Simulation summary

| crystal | observed | functional | remark | valence offset (film less substrate) [eV] | conduction offset (film less substrate) [eV] |
|---|---|---|---|---|---|
| CuInSe₂(101) with a HoNiSb(110) overlayer | - | r2SCAN+rVV10 with HSE06 band edges | 4f levels left out | 0.787 | 0.459 |
| Fm-3m SrO(100) on F-43m AlAs(100) | - | r2SCAN+rVV10 with HSE06 band edges | - | -2.69 | 0.106 |
| Ca₂Ta₂O₇(100) with a Cs₂S(100) overlayer | - | r2SCAN+rVV10 with HSE06 band edges | - | 1.28 | 0.789 |
| Mg₂Si(111) with a SrCl₂(111) overlayer | - | r2SCAN+rVV10 with HSE06 band edges | - | -4.60 | 1.51 |
| Sb₂Se₃(100) with a cubic CdS(110) overlayer | the interface of CdS with Sb2Se3: conduction band offset = 0.01 eV (Sb2Se3's edge is the higher, film, from valence band offset and separately derived band gaps, HAXPES Kraut method) | r2SCAN+rVV10 with HSE06 band edges | - | -0.577 | 0.192 |
| P63mc ZnO(11-20) on Cmcm Ta3N5(110) | - | r2SCAN+rVV10 with HSE06 band edges | - | -0.707 | -0.421 |
| LaSeF(101̄0) with an Y₂Si₂O₇(110) overlayer | - | r2SCAN+rVV10 with HSE06 band edges | - | -2.10 | 2.07 |
| Ge₂As₂Te₅(0001) with an InSe(0001) (P6₃/mmc) overlayer | - | r2SCAN+rVV10 with HSE06 band edges | - | -0.825 | -0.155 |